Compound & System & Method & Remark & Result \\
\hline
InGaZnO$_4$ in a low-density amorphous state at 5.53 g/cm³ & O atom (neighbours Ga at 1.80 Å (which has 4 O), Zn at 1.95 Å (4 O), In at 2.08 Å (3 O); 1.72 Å from the defect) at an O vacancy (charge 0; the missing O was bonded to 3 In and 1 Ga; nearest metals In at 2.2 Å, Ga at 2.2 Å, In at 2.4 Å, In at 2.8 Å and In at 3.0 Å), 1 eV broadening, energy scale calibrated to ZnO's measured peak & LAK with a full core hole on r2SCAN geometries & not checked against measurements; a learned potential made the glass & O K-edge absorption cross section at the 1st of 2 peaks 1.13 Mb; σ$_{abs}$ at O K-edge peak 2 of 2 0.54 Mb \\
amorphous InGaZnO_x (In/Ga/Zn molar ratio 3/1/2) & O atom (of a hydroxyl; neighbours Zn at 1.94 Å (which has 4 O), In at 2.13 Å (6 O), In at 2.31 Å (5 O); H at 1.046 Å; 1.05 Å from the defect) at interstitial H (charge +1; as a hydroxyl; nearest metals Zn at 2.3 Å, Zn at 2.4 Å, In at 2.6 Å, In at 2.6 Å and In at 2.8 Å), 1 eV broadening, energy scale calibrated to ZnO's measured peak & LAK with a full core hole on r2SCAN geometries & not checked against measurements; a learned potential made the glass & O K-edge absorption cross section at the 1st of 2 peaks 0.76 Mb; σ$_{abs}$ at O K-edge peak 2 of 2 1.70 Mb \\
amorphous InGaZnO_x (In/Ga/Zn molar ratio 2/1/2) & O atom (neighbours Zn at 1.96 Å (which has 4 O), Zn at 2.06 Å (5 O), In at 2.11 Å (4 O), In at 2.17 Å (6 O)), defect-free, quenched sample 1, 1 eV broadening, energy scale calibrated to ZnO's measured peak & LAK with a full core hole on r2SCAN geometries & not checked against measurements; a learned potential made the glass & cross-section at the top of the only O K-edge NEXAFS peak 1.26 Mb \\
amorphous In-Ga oxide (In:Ga = 3:1) & O atom (neighbours In at 2.04 Å (which has 6 O), In at 2.10 Å (6 O), In at 2.11 Å (6 O)), defect-free, quenched sample 3, 1 eV broadening, energy scale calibrated to ZnO's measured peak & LAK with a full core hole on r2SCAN geometries & not checked against measurements; a learned potential made the glass & O K-edge absorption cross section at the 1st of 2 peaks 0.78 Mb; σ$_{abs}$ at O K-edge peak 2 of 2 0.65 Mb \\
amorphous In-Ga-Zn oxide (In:Ga:Zn = 1:2:1) & O atom (of a hydroxyl; neighbours Zn at 1.99 Å (which has 4 O), Zn at 2.03 Å (4 O), Zn at 2.09 Å (4 O); H at 0.967 Å; 0.97 Å from the defect) at interstitial H (charge +1; as a hydroxyl; nearest metals Zn at 2.5 Å, Zn at 2.5 Å, Zn at 2.5 Å, Ga at 3.2 Å and Ga at 3.2 Å), 1 eV broadening, energy scale calibrated to ZnO's measured peak & r2SCAN with a full core hole & not checked against measurements; a learned potential made the glass & O K-edge absorption cross section at the 1st of 2 peaks 1.48 Mb; σ$_{abs}$ at O K-edge peak 2 of 2 0.53 Mb \\
amorphous InGaZnO_x (In/Ga/Zn molar ratio 1/1/2) & O atom (neighbours Ga at 1.84 Å (which has 5 O), Zn at 1.91 Å (4 O), Zn at 1.97 Å (4 O)), defect-free, quenched sample 3, 1 eV broadening, energy scale calibrated to ZnO's measured peak & r2SCAN with a full core hole & not checked against measurements; a learned potential made the glass & O K-edge absorption cross section at the 1st of 2 peaks 1.19 Mb; σ$_{abs}$ at O K-edge peak 2 of 2 0.73 Mb \\
amorphous InGaZnO_x (In/Ga/Zn molar ratio 5/1/6) & O atom (neighbours Zn at 1.90 Å (which has 4 O), In at 2.10 Å (6 O), In at 2.16 Å (6 O)), defect-free, quenched sample 2, 1 eV broadening, energy scale calibrated to ZnO's measured peak & r2SCAN with a full core hole & not checked against measurements; a learned potential made the glass & O K-edge absorption cross section at the 1st of 2 peaks 1.12 Mb; σ$_{abs}$ at O K-edge peak 2 of 2 0.82 Mb \\
amorphous In-Ga-Zn oxide (In:Ga:Zn = 4:1:1) & O atom (neighbours Ga at 1.82 Å (which has 4 O), In at 2.06 Å (4 O), In at 2.08 Å (6 O)), defect-free, quenched sample 2, 1 eV broadening, energy scale calibrated to ZnO's measured peak & r2SCAN with half a core hole & not checked against measurements; a learned potential made the glass & O K-edge absorption cross section at the 1st of 3 peaks 1.24 Mb; σ$_{abs}$ at O K-edge peak 2 of 3 1.13 Mb; O K-edge NEXAFS cross section at the 3rd of 3 maxima 0.51 Mb \\